Simulation summary

Task: estimate the GGA-PBEsol result for BiAgSeTe [R-3m].
Answer: electron band mass 0.11 m₀

Task: estimate the r²SCAN result for SmAsO4 [I41/a].
Answer: volume 12.4 Å³ per atom

Task: estimate the HSE06 result for PdTa2Sb3 [P-4m2].
Answer: volume 20.0 Å³ per atom

Task: estimate the r2SCAN+D3(BJ) result for titanium(IV) selenide (TiSe2) [P63mc] (-3% (0001) biaxial strain, out-of-plane dimension fixed).
Answer: mean nearest-neighbor separation 2.522 Å, smallest first-neighbour distance of selenium 2.520 Å and d_max from Se to its first coordination shell 2.526 Å

Task: estimate the evGW0@r2SCAN result for BaCu2O2 [I41/amd].
Answer: theoretical bandgap 2.16 eV

Q: What does HSE12s give for InCr4Te8 [F-43m] (parallel spins)?
A: The theoretical bandgap is 0.00 eV.

Q: What does LAK give for PtRhScMg [F-43m]?
A: The volume is 16.6 Å³ per atom.

Q: What does GGA-PBEsol give for MnCd3Te4 [R3m]?
A: The magnetic moment is 0.62 μ_B/atom.

Q: What does PET-MAD-S 1.6 (machine-learned potential) give for AlZn2LiSe4 [I-4]?
A: The C44 is 33.56 GPa, the νH is 0.281, the longitudinal sound velocity vl (polycrystalline) is 4.392 km/s, the transverse acoustic velocity vT in polycrystalline form is 2.422 km/s and the elastic Debye temperature θD is 283.6 K.

Task: estimate the HSE06 result for AgPt5 [P4/mmm] (+1.6% (100) biaxial strain, out-of-plane dimension fixed).
Answer: theoretical bandgap 0.00 eV

Q: What does optB88-vdW give for MoW3Se4Te4 [Cm] (remark: doubtful: it includes the strain energy of another functional's geometry)?
A: The ΔHf is -0.26 eV atom⁻¹.

Task: estimate the GGA-PBEsol result for SnCd2SeTe2 [Immm] (in the Pb2SnSeTe2 lattice).
Answer: near-Fermi-level density of states (DOS, window half-width ≈ 0.2 eV) 0.278 states/eV per atom

Task: estimate the MS2 result for Sc6N [P-31m] (remark: doubtful: it includes the strain energy of another functional's geometry).
Answer: ΔHf -0.51 eV atom⁻¹

Q: What does SOGGA give for NiPd7B4 [Cm] (-1.6% uniaxial strain along [001])?
A: The near-Fermi-level density of states (DOS, window half-width ≈ 0.4 eV) is 0.294 states/eV per atom.

Q: What does PET-OMAD-S (machine-learned potential) give for Bi2O2Te [I4/mmm] (+2.4% biaxial strain in the (100) plane)?
A: The volume is 20.3 Å³ per atom.

Q: What does HSE06 give for post-aragonite strontium carbonate [Pmmn] (remark: doubtful)?
A: The electron band mass is 1.85 m₀.